DFT results

With r²SCAN + T-matrix and Boltzmann transport, we obtain for the copper interstitial in 4H-silicon carbide (space group P63mc) (4H polytype, charge +1, no free-carrier scattering, averaged over directions) (remark: this method missed its lab check on dopants that give free carriers; the defect's scattering is probably a little low) a κ_L at 300 K with 1 × 10¹⁷ defects/cm³ of 426 W/(m·K), a 300 K lattice thermal conductivity at a defect density of 1E18 cm-3 of 404 W/(m·K), a lattice thermal conductivity κ_l (300 K, 1e19 defects/cm³) of 326 W/(m·K) and a lattice thermal conductivity at 300 K for a defect concentration of 1 × 10²⁰ cm⁻³ of 184 W/(m·K).
With r²SCAN + T-matrix and Boltzmann transport, we obtain for P on O's site in alpha-Al2O3 (space group R-3c) (charge +5, P relaxed off the site, like an interstitial beside a vacancy, no free-carrier scattering, 1e20 defects/cm³) (remark: this method missed its lab check on dopants that give free carriers; the defect's scattering is probably a little low) a phonon thermal conductivity normal to the c-axis at 300 K of 23.5 W/(m·K) and a lattice contribution to the thermal conductivity in the c direction at 300 K of 24.5 W/(m·K).
With HSE06 (partly with r²SCAN force constants) + T-matrix and Boltzmann transport, we obtain for the carbon interstitial in wurtzite aluminum nitride (charge +2, no free-carrier scattering, 1e20 defects/cm³) (remark: the same calculation in r2SCAN missed its lab check on dopants that give free carriers; the defect's scattering is probably a little low; from a small supercell, whose images affect the defect strongly; rough, as a distortion around the defect is nearly unstable) a phonon thermal conductivity normal to the c-axis at 300 K of 99.7 W/(m·K) and a lattice contribution to the thermal conductivity in the c direction at 300 K of 105 W/(m·K).
With r²SCAN + T-matrix and Boltzmann transport, we obtain for a phosphorus dopant on an indium site in rhombohedral indium gallium zinc oxide (ZnInGaO4) (space group R3m) (ordered model, charge +2, no free-carrier scattering, 1e20 defects/cm³, averaged over directions) (remark: this method missed its lab check on dopants that give free carriers; the defect's scattering is probably a little low; the real, disordered material conducts heat much less well) a LTC at 300 K with a 20 nm boundary MFP of 4.80 W/(m·K), a LTC at 300 K with a 100 nm boundary MFP of 8.09 W/(m·K) and a LTC at 300 K with a 1000 nm boundary MFP of 13.7 W/(m·K).
Calculations on chromium at a substitutional site in cubic diamond (carbon) (neutral, 2 unpaired electrons) with HSE06 (partly with r²SCAN force constants) + T-matrix and Boltzmann transport (remark: the same calculation in r2SCAN missed its lab check; leaves out scattering by the defect's spin or reorientation; rough, as it's largely extrapolated to long waves; from a small supercell, whose images affect the defect strongly) yield a κ_L at 300 K with 1 × 10²¹ defects/cm³ of 193 W/(m·K).
With r²SCAN + T-matrix and Boltzmann transport, we obtain for In on Ga's site in wurtzite GaN (space group P63mc) (neutral, averaged over directions) (remark: this method missed its lab check) a κ_L at 300 K with 1 × 10¹⁷ defects/cm³ of 240 W/(m·K), a 300 K lattice thermal conductivity at a defect density of 1E18 cm-3 of 238 W/(m·K), a lattice thermal conductivity κ_l (300 K, 1e19 defects/cm³) of 219 W/(m·K), a lattice thermal conductivity at 300 K for a defect concentration of 1 × 10²⁰ cm⁻³ of 148 W/(m·K) and a κ_L at 300 K with 1 × 10²¹ defects/cm³ of 62.6 W/(m·K).